Simulation summary

rutile TiO2 (P42/mnm), Cu on Ti's site, charge +2, spin 5/2, about C1 symmetry, nucleus: O with 2 Ti at 1.89 to 1.99 Å and 1 Cu at 1.96 Å, 1.96 Å from the atom with the most spin, mean of 2 alike / hybrid DFT (HSE06) (remark: a lower, rearranged state exists) / ¹⁷O A_iso -15.7 MHz / A_dip(¹⁷O) (A∥ = A_iso + 2A_dip) -4.66 MHz / ¹⁷O quadrupole coupling constant -4.63 MHz / EFG asymmetry (Vxx − Vyy)/Vzz 0.43 / net unpaired spin inside the atomic Voronoi polyhedron 0.166 electrons / Ns↑ − Ns↓ in the atom's PAW sphere 0.010 electrons